Computed values

With HSE06 on r²SCAN geometries, we obtain for a Zn atom (bonded to 4 O; 3.40 Å from the defect) at interstitial H (charge -1; as H on metal; nearest metals Zn at 1.7 Å, Ga at 1.8 Å, Zn at 2.2 Å, Zn at 3.0 Å and Zn at 3.1 Å) in amorphous Ga-Zn oxide (Ga:Zn = 1:5) (remark: such values missed their lab check; a learned potential made the glass; usually not the lowest form at this charge) a nuclear quadrupole coupling constant C_Q of ⁶⁷Zn of 27.5 MHz. With LAK on r²SCAN geometries, we obtain for a Zn atom (bonded to 4 O; 2.62 Å from the defect) at interstitial H (charge +1; as a hydroxyl; nearest metals Zn at 2.5 Å, In at 2.6 Å, Zn at 2.6 Å, Zn at 2.6 Å and In at 3.0 Å) in amorphous In-Zn-O with In:Zn = 1:2 (remark: such values missed their lab check; a learned potential made the glass; includes a lasting rearrangement of the glass) a nuclear quadrupole coupling constant C_Q of ⁶⁷Zn of 19.9 MHz. With HSE06 on r²SCAN geometries, we obtain for a Zn atom (bonded to 4 O at 1.90 to 2.06 Å) in amorphous mixed oxide of indium, gallium and zinc in the atomic proportions 1:1:2 (pristine structure from quench run 7) (remark: such values missed their lab check; a learned potential made the glass) a nuclear quadrupole coupling constant C_Q of ⁶⁷Zn of 22.3 MHz. Calculations on a Zn atom (bonded to 4 O; 3.94 Å from the defect) at an O vacancy (charge +2; the missing O was bonded to 4 Zn; nearest metals Zn at 1.9 Å, Zn at 1.9 Å, Zn at 2.1 Å, Zn at 2.3 Å and Zn at 3.4 Å) in amorphous In-Zn-O with In:Zn = 1:5 with HSE06 on r²SCAN geometries (remark: such values missed their lab check; a learned potential made the glass; includes a lasting rearrangement of the glass) yield a nuclear quadrupole coupling constant C_Q of ⁶⁷Zn of 25.2 MHz.